DFT results

Task: estimate the r2SCAN+rVV10 result for cubic Cs2OsCl6 (caesium hexachloroosmate) (Fm-3m).
Answer: density 4.28 g/cm³, energy above competing phases -72 meV/atom and cohesive energy 3.56 eV/atom
Measurements on it find a density of 4.24 g/cm³ (cubic).

Q: What does r2SCAN give for orthorhombic CaAg3Ga2 (Imma)?
A: The density is 7.04 g/cm³, the cohesive energy is 2.96 eV/atom and the states at Fermi level is 0.36 per eV per atom.

Task: estimate the r2SCAN result for Cd3ZnS4 (P-4m2).
Answer: density 4.63 g/cm³, energy above competing phases 16 meV/atom and cohesive energy 2.90 eV/atom

Q: What does r2SCAN give for hexagonal V5Al3N (P63/mcm)?
A: The density is 4.98 g/cm³, the energy above competing phases is 115 meV/atom and the cohesive energy is 4.78 eV/atom.